{"compound": "Mo(110), with half a layer of O in threefold hollows (2×1)", "system": "C atom (bonded to 3 H and N; one of 8 alike) of intact adsorbed Sn(NMe2)4, coverage 0.89 per nm²", "method": "r2SCAN ΔSCF on r2SCAN+rVV10 geometries", "remark": "its lab check passed, but had no case like this; the hole is probably overscreened in this small cell; a charge-transfer final state, so the main line may lie higher", "C 1s XPS peak position on a Fermi-referenced binding-energy scale calibrated with one measured line [eV]": 285.81}
{"compound": "α-cristobalite SiO2(101) surface with 2.4 OSi(CH3)3 and 2.4 OH groups per nm²", "system": "surface C atom (bonded to 3 H and Si; level with the surface's top heavy atom; one of 4 alike)", "method": "PBEsol ΔSCF on r2SCAN+rVV10 geometries", "remark": "its lab check passed, but had no case like this; one of several forms of this termination", "C 1s ionization potential (IP, relative to vacuum, aligned to one experimental line) [eV]": 289.03}
{"compound": "hydroxylated α-Al2O3(0001), with 15.3 bridging OH per nm²", "system": "C atom (in C8H8O2Ru; bonded to 2 H and 2 C; one of 2 alike) of the adsorbed product of the step Ru(chd)(CO)3 → Ru(chd)(CO)2* + CO (chd = 1,3-cyclohexadiene), coverage 0.73 per nm²", "method": "PBEsol ΔSCF on r2SCAN+rVV10 geometries", "remark": "its lab check passed, but had no case like this; the product may have lower forms", "carbon 1s ionisation energy referred to the adsorbate-free surface's vacuum level after calibration against a single measured line [eV]": 289.28}
{"compound": "clean amorphous InGaZnO4", "system": "C atom (bonded to 3 H and N; one of 6 alike) of intact adsorbed In(NMe2)3, coverage 0.86 per nm²", "method": "HSE06 ΔSCF on r2SCAN+rVV10 geometries", "remark": "its lab check passed, but had no case like this; one small patch, and a learned potential made the glass", "carbon 1s ionisation energy referred to the adsorbate-free surface's vacuum level after calibration against a single measured line [eV]": 291.47}
{"compound": "p(2×2)-O/Ir(111) (0.25 ML, fcc hollow)", "system": "C atom (in C6H5CoO; bonded to O and Co, and to 3 Ir of the surface) of reacted CoCp(CO)2 (split into C6H5CoO (on Ir) and CO (on Ir)), coverage 0.98 per nm²", "method": "PBEsol ΔSCF on r2SCAN+rVV10 geometries", "remark": "its lab check passed, but had no case like this; other products may be lower", "C 1s XPS peak position on a Fermi-referenced binding-energy scale calibrated with one measured line [eV]": 285.79}
{"compound": "Si(100)(2×1) with 0.5 ML OH and 0.5 ML H paired on each dimer, with OH confined to one side of the row", "system": "C atom (in C4F5; bonded to 2 F and C; 1.9 Å above the adsorbate-free surface's top heavy atom) of reacted hexafluorobutadiene (split into C4F5 (on Si) and F (on Si)), coverage 0.85 per nm²", "method": "r2SCAN ΔSCF on r2SCAN+rVV10 geometries", "remark": "its lab check passed, but had no case like this; other products may be lower; less sure, as electrons probably drifted into a level that the hole pulls down", "carbon 1s ionisation energy referred to the adsorbate-free surface's vacuum level after calibration against a single measured line [eV]": 293.82}
{"compound": "uncovered (0001) face of cobalt", "system": "C atom (bonded to 3 H and S) of intact adsorbed MeSH, coverage 1.19 per nm²", "method": "RPBE ΔSCF on r2SCAN+rVV10 geometries", "remark": "its lab check passed, but had no case like this; at best metastable, as a reacted form is lower", "C 1s XPS peak position on a Fermi-referenced binding-energy scale calibrated with one measured line [eV]": 285.01}
{"compound": "clean MgO(100) surface", "system": "C atom (bonded to H and 2 C) of intact adsorbed acetylacetone (enol), coverage 0.71 per nm²", "method": "r2SCAN ΔSCF on r2SCAN+rVV10 geometries", "remark": "at best metastable, as a reacted form is lower; less sure, as electrons probably drifted into a level that the hole pulls down", "carbon 1s ionisation energy referred to the adsorbate-free surface's vacuum level after calibration against a single measured line [eV]": 289.98}
{"compound": "clean CoSi2(111) with the surface stacking sequence Si/Co/Si", "system": "C atom (bonded to O and Mo, and to Co of the surface) of intact adsorbed Mo(CO)6, coverage 0.91 per nm²", "method": "r2SCAN ΔSCF on r2SCAN+rVV10 geometries", "remark": "its lab check passed, but had no case like this; at best metastable, as a reacted form is lower", "C 1s XPS peak position on a Fermi-referenced binding-energy scale calibrated with one measured line [eV]": 285.10}
{"compound": "clean AlN(10-10) surface", "system": "C atom (bonded to 3 H and Al, and to Al of the surface) of intact adsorbed AlMe2Cl, coverage 1.08 per nm²", "method": "HSE06 ΔSCF on r2SCAN+rVV10 geometries", "remark": "its lab check passed, but had no case like this; at best metastable, as a reacted form is lower", "carbon 1s ionisation energy referred to the adsorbate-free surface's vacuum level after calibration against a single measured line [eV]": 289.30}
{"compound": "uncovered (0001) face of ruthenium", "system": "C atom (bonded to 2 O and C) of intact adsorbed tBuCOOH, coverage 0.99 per nm²", "method": "r2SCAN ΔSCF on r2SCAN+rVV10 geometries", "remark": "its lab check passed, but had no case like this", "C 1s XPS peak position on a Fermi-referenced binding-energy scale calibrated with one measured line [eV]": 287.39}
{"compound": "clean C54-TiSi2(001)", "system": "C atom (bonded to 3 H and C; one of 4 alike) of intact adsorbed SiH2(NEt2)2, coverage 0.64 per nm²", "method": "r2SCAN ΔSCF on r2SCAN+rVV10 geometries", "remark": "its lab check passed, but had no case like this; the thin slab distorts; the surface is metastable, as it has a lower form; partly dissociated, with a bond stretched by over 18%", "C 1s XPS peak position on a Fermi-referenced binding-energy scale calibrated with one measured line [eV]": 285.00}
{"compound": "clean RuAl(110) surface", "system": "C atom (in CO; bonded to O, and to 2 Ru and Al of the surface) of reacted Cr(CO)6 (split into C5CrO5 (on Al and Ru) and CO (on Al and Ru)), coverage 1.00 per nm²", "method": "r2SCAN ΔSCF on r2SCAN+rVV10 geometries", "remark": "its lab check passed, but had no case like this; other products may be lower", "C 1s XPS peak position on a Fermi-referenced binding-energy scale calibrated with one measured line [eV]": 285.46}
{"compound": "gaseous phenol", "system": "C atom (bonded to H and 2 C; the highest in binding energy of 3 such; one of 2 alike), isolated molecule", "method": "HSE06 ΔSCF on r2SCAN+rVV10 geometries", "C 1s ionization potential (IP, relative to vacuum, aligned to one experimental line) [eV]": 290.40, "C 1s CLS relative to C coordinated to 4 H in an isolated CH4 molecule [eV]": -0.44}
{"compound": "amorphous HfO2 with 6.7 OH groups/nm²", "system": "C atom (in CHO2; bonded to H and 2 O) of reacted HCOOH (split into CHO2 (on Hf) and H (on O)), coverage 0.84 per nm²", "method": "HSE06 ΔSCF on r2SCAN+rVV10 geometries", "remark": "its lab check passed, but had no case like this; one small patch, and a learned potential made the glass; other products may be lower; less sure, as electrons probably drifted into a level that the hole pulls down", "carbon 1s ionisation energy referred to the adsorbate-free surface's vacuum level after calibration against a single measured line [eV]": 293.23}
{"compound": "uncovered (111) face of copper", "system": "C atom (bonded to 2 N, and to Cu of the surface) of intact adsorbed 1,3-dimethylimidazol-2-ylidene, coverage 1.14 per nm²", "method": "RPBE ΔSCF on r2SCAN+rVV10 geometries", "remark": "its lab check passed, but had no case like this", "C 1s XPS peak position on a Fermi-referenced binding-energy scale calibrated with one measured line [eV]": 285.66}